Formula  Symmetry  Functional  Cell volume per atom [A^3/atom]
CrVBi$_{2}$  P$\bar{3}$m1  PET-OMat-S (machine-learned potential)  23
Hf$_{2}$GeSiO$_{8}$  P$\bar{4}$m2  PBEsol  24